r2SCAN gives Nb3 Ta4 Zn1 (space group No. 123) an E_f of 0.00 eV per atom.
r²SCAN+rVV10 predicts that La4P3F (space group Cmmm) has an E_f of -2.09 eV per atom.
r2SCAN predicts that Co21Ge2B6 (space group Fm-3m) has an E_f of -0.11 eV per atom.
r²SCAN+rVV10 gives C8H10N16O5 (space group No. 15) an E_f of -0.06 eV per atom.
r2SCAN gives C4 Ga1 Nb6 (space group No. 63) an E_f of -0.64 eV per atom.
r²SCAN+rVV10 predicts that Ba2 P2 Pd1 (space group No. 12) has an E_f of -1.11 eV per atom.
r²SCAN+rVV10 gives As1 Br1 S1 (space group No. 14) an E_f of -0.33 eV per atom.
r2SCAN predicts that Co2 Cu1 Sc6 (space group No. 71) has an E_f of -0.15 eV per atom.